| Compound | Method | V–Cl bond distance (reacting bond, first reactant) [Å] | MBO of the reacting V–Cl bond in reactant 1 | Atomic charge of V in the first reactant from Hirshfeld population analysis [e] |
|---|---|---|---|---|
| gas-phase reaction between VOCl3 and SiCl2 yielding the insertion product VO(SiCl3)Cl2 | ωB97X-D3(BJ) | 2.12 | 1.12 | 0.45 |